## Ru2Si [Pnma, no. 62], Si-site Mn (Mn(Si)), substitution level 1/8
DFT-LDA results
DOS within ~0.4 eV of E_F: 0.771 states/eV per atom

## Cu2ZnGeSe3Te [Cm, no. 8]
vdW-DF3-opt2 results
DOS within ~0.4 eV of E_F: 0.156 states/eV per atom

## Pd9Sn2Bi [P4/mmm, no. 123]
AM05 results
DOS within ~0.4 eV of E_F: 0.361 states/eV per atom

## Sn2GeTe4 [C2/m, no. 12]
HSE06 hybrid DFT results
DOS within ~0.4 eV of E_F: 0.328 states/eV per atom

## MgHfAl2 [P4/mmm, no. 123]
r2SCAN meta-GGA results
DOS within ~0.4 eV of E_F: 0.311 states/eV per atom

## orthorhombic PtSi, Si-site Nb (Nb(Si)), substitution level 1/16
SCAN results
DOS within ~0.4 eV of E_F: 0.265 states/eV per atom

## D019 MoIr3, Mo-site In (In(Mo)), 25% In substitution
HSE06 hybrid DFT results
DOS within ~0.4 eV of E_F: 0.351 states/eV per atom

## Sc4FeIn3 [P4/mmm]
r2SCAN+rVV10 results
DOS within ~0.4 eV of E_F: 0.628 states/eV per atom
spin polarisation near the Fermi level: -36.44 %
maximum site-projected spin moment: 2.379 μB

## C15 NbCo2 [Fd-3m, no. 227]
TM results
DOS within ~0.4 eV of E_F: 1.509 states/eV per atom

## LaRuSi2 [P21/m, no. 11], Ru-site Au (Au(Ru)), substitution level 1/8
HSE06 hybrid DFT results
DOS within ~0.4 eV of E_F: 0.280 states/eV per atom

## V3C [Cmcm, no. 63], vanadium-site Ta (Ta(V)) (15-fold site), substitution level 1/18
r2SCAN+SOC results
DOS within ~0.4 eV of E_F: 0.511 states/eV per atom

## Ta2Pd3 [I4/mmm, no. 139], Ta-site Nb (Nb(Ta)), substitution level 1/10
r2SCAN meta-GGA results
DOS within ~0.4 eV of E_F: 0.659 states/eV per atom

## AlB2-type CrB2, Cr-site Ti (Ti(Cr)), substitution level 1/8
r2SCAN meta-GGA results
DOS within ~0.4 eV of E_F: 0.335 states/eV per atom
spin polarisation near the Fermi level: 56.20 %
total magnetization of the cell: 13.88 μB
maximum site-projected spin moment: 2.145 μB

## MgWPd6 [P4/mmm, no. 123]
MGGAC results
DOS within ~0.4 eV of E_F: 0.415 states/eV per atom

## Zr10CrSb4As [C2]
r2SCAN meta-GGA results
DOS within ~0.4 eV of E_F: 0.784 states/eV per atom

## Y3PdNiCuAl3 [P3], neutral Ni-on-Al antisite, 27-atom cell
DFT (PBEsol) results
DOS within ~0.4 eV of E_F: 0.711 states/eV per atom

## YTaN2 [Pnma, no. 62]
HSE06 hybrid DFT results
DOS within ~0.4 eV of E_F: 0.110 states/eV per atom

## Ti4C3O [Cmmm, no. 65]
DFT-LDA results
DOS within ~0.4 eV of E_F: 0.327 states/eV per atom

## tetragonal YSi2, Si-site Ga (Ga(Si)), substitution level 1/36
r2SCAN meta-GGA results
DOS within ~0.4 eV of E_F: 0.400 states/eV per atom

## InB5P3As3 [Cm, no. 8], neutral vacancy on the B sublattice (V(B)) (site 2 of 5), 36-site supercell
HSE06 hybrid DFT results
DOS within ~0.4 eV of E_F: 0.073 states/eV per atom

## MgLaSc2Pd4 [R-3m, no. 166]
HSE06 hybrid DFT results
DOS within ~0.4 eV of E_F: 0.542 states/eV per atom

## Y2TaPt4Ge3 [C222], Cu substituting for Pt (site 3 of 3), 1 in 12
r2SCAN meta-GGA results
DOS within ~0.4 eV of E_F: 0.502 states/eV per atom

## Hf2ZrNbN4 [P-6m2, no. 187]
r2SCAN meta-GGA results
DOS within ~0.4 eV of E_F: 0.333 states/eV per atom

## Sc8Bi3AsTe4 [R-3m, no. 166], neutral vacancy on the Bi sublattice (V(Bi)), 32-site supercell
WC results
DOS within ~0.4 eV of E_F: 0.632 states/eV per atom